First-principles data

Crystal, Space group, System, Functional, Remark, Result, experiment
rock salt AgCl (001) surface, -, 21.8 Å thick film, SevenNet-l3i5 (machine-learned potential), -, surface energy per unit area 0.11 J/m^2, -
hexagonal ZnS (10-10) surface, -, 6.7 Å thick film, WC, -, EA 3.82 eV, ZnS (phase not stated): electron affinity 3.9 eV (300 K)
antifluorite K2Te (111) surface, -, 19.0 Å thick film, rSCAN, -, ionization potential (IP) 3.70 eV, -
Mg2CdZnO4, Cm, "neutral Mg-on-Cd antisite, 32-atom cell, from the pure elements", PET-OMat-S+D3(BJ) (machine-learned potential), -, ΔE_f -3.52 eV, -
Sc2AlN3, P-3m1, "(10-10) surface, 5.4 Å film", LDA, -, ionization potential (IP) 5.31 eV, -
ScCsF4 (100) surface, I-4m2, 4.1 Å thick film, optB88-vdW, -, EA 2.01 eV, -
ZrRuP, Pnma, "(010) surface, 5.8 Å film", PBEsol, -, average nearest-neighbor distance 2.450 angstrom; slab thickness between the outermost nuclei 3.910 angstrom; separation of the closest pair of atoms 2.252 angstrom, -
GeCSi6, Cm, -, PET-MAD-S 1.6 (machine-learned potential), -, excess enthalpy over a mechanical mixture of C2/m GeSi3 and C2/m CSi3 -6.192 meV per atom, -
CoMoSi, F-43m, -, optB86b-vdW, -, magnetic moment 0.20 μB per atom, -
MoHfN2 (11-20) surface, P-6m2, 4.5 Å thick film, PBE, -, electronic DOS in a window of about ±0.2 eV centered on the Fermi energy 0.558 states/eV per atom, -
orthorhombic InLaO3, -, -, PBE0@PBE, -, computed smallest valence-to-conduction band gap at the same k-point 4.756 eV, -
D023 Al3Ti (100) surface, -, 7.8 Å thick film, PBE, -, WF 4.36 eV, -
GaIn2P3, P3m1, -, PBEsol, -, cell length a 4.052 angstrom; lattice parameter c 9.943 angstrom, -
AlGaHgO4, R3m, -, MACE-MPA-0 (machine-learned potential), -, formation energy from the elements -1.76 eV per atom, -
BiSbTe3, P21/m, "two-dimensional structure, 1-layer", PBE+D3(BJ), -, cleavage energy 0.45 J/m^2, -
Ti2CN, C2/m, "O_N defect, 25% O-doped", vdW-DF2, -, electronic DOS in a window of about ±0.4 eV centered on the Fermi energy 0.370 states/eV per atom, -
CrPCl, P3m1, "two-dimensional structure, 1-layer", rev-vdW-DF2, -, magnetic moment 0.67 μB per atom, -
Al2InN3 (11-20) surface, P3m1, 8.1 Å thick film, HSE06@PBE, -, EA 3.90 eV, -
GaAsP2Se6, R3, "two-dimensional structure, 1-layer", optB88-vdW, doubtful: it includes the strain energy of another functional's geometry, formation energy from the elements -0.03 eV per atom, -
VTiNbTaO8, Cm, -, HSE06, -, magnetic moment 0.22 μB per atom, -
ordered Ga0.5Al0.5N, P3m1, -, HSE06, -, computed maximum gap around the Fermi energy 4.050 eV; computed occupied-unoccupied gap 4.050 eV, -
NiAs-type NiTe, P63/mmc, "(11-20) surface, 6.0 Å film", r2SCAN, -, surface energy per unit area 0.51 J/m^2, -
LaZrBr2, R3m, -, PBE+D3(BJ), -, volume 28.8 A^3/atom, -
SnTiSrBaO6, I-4, -, PBE+U, -, volume 13.6 A^3/atom, -
ordered ZnS0.75Te0.25 (11-20) surface, P3m1, 5.9 Å thick film, PBEsol, -, EA 3.53 eV, -
GaLi2PTe (110) surface, P4/mmm, 7.7 Å thick film, r2SCAN, -, WF 4.67 eV, -
RuNiSi2, P21, -, PET-OMat-S (machine-learned potential), -, bulk elastic modulus 212 GPa, -
HgSO4 (100) surface, Pmn21, 9.8 Å thick film, LDA, -, ionization potential (IP) 7.76 eV, -
fcc Co (110) surface, -, 3.7 Å thick film, LDA, -, magnetic moment 1.75 μB per atom, -
ordered Zr0.25Ti0.75O2, C222, "As_O defect (site 2 of 3), 1 out of 24", PBE, -, ΔE_sub 7.08 eV, -
In3AlAs4, Cm, "(010) surface, 4.2 Å film", revTPSS, -, ionization potential (IP) 5.24 eV, -
HAlO2, Pmn21, "neutral H interstitial, 32-atom cell", PBEsol, -, largest host-atom relaxation distance 0.113 angstrom, -